Calculated properties

Cl_i point defect near the interface of a-HfO₂ on a-InGaZn₄O₇, 3.2 Å into the amorphous InGaZn4O7 from interface 2, bonded to 3 Hf + 1 In + 1 Zn at charge +3, bonded to 2 Zn at charge -1 / HISS (remark: one site in one model; shallow levels aren't counted; includes a wider rearrangement of the stack; its depth differs with its charge) / stable charge state at the VBM of amorphous InGaZn₄O₇: 3 e / stable charge state with the Fermi level at the conduction band minimum of a-InGaZn₄O₇: -1 e